DFT results

- MgZn2-type LuOs<sub>2</sub>, Ta<sub>Lu</sub>, 8.33% Ta doping: GGA-PBEsol cell parameter a 5.205 angstrom, c 8.647 angstrom, average of the 16 shortest interatomic distances from the doping site 3.072 angstrom, volume change per atom -0.711 %
- Sc<sub>2</sub>In<sub>3</sub>GaN<sub>6</sub> (P4mm), Y<sub>Sc</sub> (site 1 of 2), 1 out of 8: GGA-PBE cell parameter a 3.260 angstrom, c 13.76 angstrom, average of the 6 shortest interatomic distances from the doping site 2.383 angstrom, volume change per atom 1.249 %
- ordered InTe<sub>0.5</sub>Se<sub>0.5</sub> (Cm): r2SCAN+D3(BJ) cell parameter a 17.65 angstrom, b 4.178 angstrom, c 13.03 angstrom, D<sub>calc</sub> 5.495 g/cm^3, average distance from each atom to its closest neighbor 2.710 angstrom, cell angle beta (conventional cell) 124.6 deg
- Al2Se3 (Cc), Te substituting for Se (site 1 of 3), 1 in 18: GGA-PBEsol cell parameter a 11.73 angstrom, b 6.749 angstrom, c 7.336 angstrom, average of the 2 shortest interatomic distances from the doping site 2.526 angstrom, volume change per atom 1.483 %
- VAl<sub>3</sub>O<sub>6</sub> (R3): GGA-PBE cell parameter a 4.891 angstrom, c 13.30 angstrom
- WTiO4 (I-4m2): GGA-PBE cell parameter a 3.937 angstrom, c 8.714 angstrom, D<sub>calc</sub> 7.271 g/cm^3, average distance from each atom to its closest neighbor 1.971 angstrom, shortest nearest-neighbor distance 1.970 angstrom
- ordered Mg<sub>0.4</sub>Hg<sub>0.4</sub>Zn<sub>0.2</sub>Te (Cm): GGA-PBEsol cell parameter a 14.95 angstrom, b 4.524 angstrom, c 11.08 angstrom
- BAlSb<sub>2</sub> (P-4m2): GGA-PBE cell parameter a 4.030 angstrom, c 5.926 angstrom
- SnSi<sub>2</sub>Ge<sub>3</sub> (P3m1), In<sub>Si</sub> (site 2 of 2), 1 out of 8: GGA-PBE cell parameter a 4.117 angstrom, c 10.21 angstrom, average of the 4 shortest interatomic distances from the doping site 2.609 angstrom, volume change per atom 2.064 %
- PdPtS2 (P2/m): GGA-PBE cell parameter a 7.069 angstrom, b 3.536 angstrom, c 7.082 angstrom, D<sub>calc</sub> 7.917 g/cm^3, average distance from each atom to its closest neighbor 2.333 angstrom, cell angle beta (conventional cell) 119.9 deg
- rock-salt AgBr (Fm-3m): GGA-PBEsol cell parameter a 5.673 angstrom, D<sub>calc</sub> 6.832 g/cm^3, average distance from each atom to its closest neighbor 2.836 angstrom, average distance between Br and its 6 nearest neighbours 2.836 angstrom; vs lab value: a = 5.77 Å (sodium chloride structure, 298 K), density = 6.474 g/cm³ (bromyrite)
- Cd<sub>3</sub>S<sub>2</sub>Se (P31m): GGA-PBEsol cell parameter a 7.254 angstrom, c 6.827 angstrom